{"formula": "MgZrTiO5", "sg": "Cmc21", "case": "at 4 GPa", "xc": "HSE06+BSE", "binding energy of the first direct exciton [eV]": 0.991, "E_opt (first bright exciton) [eV]": 4.141, "refractive index at λ = 589 nm from the Bethe–Salpeter equation": 2.147}